Calculated properties

film of chalcopyrite MgGeP2 (110) on tetragonal AgAlS2 (110) | r²SCAN+rVV10 | work of separation (WoS) 1.60 J m⁻² | shortest interatomic distance across the interface 2.31 Å | interface dipole barrier -0.28 eV
film of orthorhombic La3TaO7 (110) on hexagonal CaIn2P2 (0001) | r²SCAN+rVV10 | work of interfacial separation 0.91 J m⁻² | shortest interatomic distance across the interface 2.03 Å | potential step due to the interface dipole -0.84 eV
P63/mmc WSe2(0001) on P-1 Ca2V2O7(001) | r²SCAN+rVV10 | work of interfacial separation 0.35 J m⁻² | shortest interatomic distance across the interface 2.89 Å | potential step due to the interface dipole -0.09 eV
film of A15 W (100) on cubic CoSi (100) | r²SCAN+rVV10 | work of interfacial separation 4.62 J m⁻² | shortest interatomic distance across the interface 2.34 Å | contact potential 0.65 eV